First-principles data

According to r2SCAN, AgRhCa2C (space group P4/mmm, #123) has an interband contribution to ε2 at 0.5 eV of 13, an interband contribution to ε2 at 0.75 eV of 19, an interband contribution to ε2 at 1 eV of 23, an interband contribution to ε2 at 1.25 eV of 19, an interband contribution to ε2 at 1.5 eV of 12 and an interband contribution to ε2 at 2 eV of 11.
At the r2SCAN level, SrPtAs2 (space group P2/m) shows an interband contribution to ε2 at 0.5 eV of 3.9, an interband contribution to ε2 at 0.75 eV of 3.7, an interband contribution to ε2 at 1 eV of 4.5, an interband contribution to ε2 at 1.25 eV of 6.8, an interband contribution to ε2 at 1.5 eV of 16 and an interband contribution to ε2 at 2 eV of 17.